First-principles data

We ran r²SCAN on CaCrZr₂N₄ [No. 63] and found that its ρλ along the worst axis is 224 ×10⁻¹⁶ Ω m².
We ran r2SCAN+rVV10 on SnSiSe₃ [No. 162] and found that its cell volume per atom is 25.6 Å³/atom.
When VMnRuGa [No. 99] is calculated with r²SCAN, the T_C is 1120 K, the mean-field estimate of the ordering temperature is 1720 K, the θ_CW is -1360 K and the width of the magnon spectrum is 789 meV.
We ran r²SCAN on ScPdPtAg [No. 47] and found that its formation energy per atom is -0.79 eV per atom.